## LiNbO3-type LiTaO₃, pressure: 10 GPa
HSE06 results
calculated minimum direct band gap: 5.711 eV
measured: LiTaO3 (R3c) at ambient pressure: smallest direct gap 4.9 eV (298 K)

## ZrZn (space group Pm3̄m, cubic)
r²SCAN results
electronic DOS in a window of about ±0.2 eV centered on the Fermi energy: 0.234 states/eV per atom
directionally averaged resistivity–mean free path product: 61.36 10⁻¹⁶ Ω m²

## SrZrO₂Se (space group P4mm, tetragonal)
r²SCAN results
wavenumber of the lowest-lying optical phonon at the Brillouin zone centre (negative if imaginary): 112.7 1/cm
average κL at room temperature: 12.11 W/m-K
phonon thermal conductivity perpendicular to the c-axis at room temperature: 14.13 W/m-K
c-axis lattice thermal conductivity at room temperature: 8.068 W/m-K
isotropic average of the lattice thermal conductivity tensor at room temperature in the absence of isotopic disorder: 12.36 W/m-K

## Cs₂CdS₂ (space group Ibam, orthorhombic), under biaxial strain of +1.6% in the (010) plane, other dimensions fixed
r²SCAN results
mean nearest-neighbour (NN) spacing: 2.990 angstrom
shortest Cs–neighbor distance in the first coordination shell: 3.579 angstrom
first-shell Cs bond distance (max.): 4.227 angstrom

## AuPbSb (space group F4̄3m, cubic)
HSE06 results
atomic volume: 27.4 Å^3/atom

## TiIrCoAl (space group F4̄3m, cubic), pressure: 16 GPa
PBEsol results
average Fermi velocity: 3.226 10⁵ m/s
maximum atom-resolved spin moment: 0.869 Bohr magnetons

## Ta₆MoRh (space group Cmmm, orthorhombic)
HSE06 results
formation energy per atom: -0.24 eV/atom

## CoN (space group F-43m)
MACE-MPA-0 (machine-learned potential) results
atomic volume: 9.5 Å^3/atom